First-principles data

Crystal  Symmetry  Theory  Result
PuRbBrCl3  C2/m  r2SCAN+U  E_f -2.30 eV per atom
W2TaBiO10  Amm2  r2SCAN  density of states effective mass for electrons 0.62 m₀; effective conduction band density of states (300 K) 1.2e+19 cm⁻³; splitting between the lowest and second-lowest conduction bands 0.24 eV; hole effective mass m_p* 2.3 m₀; density of states effective mass of holes 3.6 m₀; effective density of states in the valence band at 300 K 1.7e+20 cm⁻³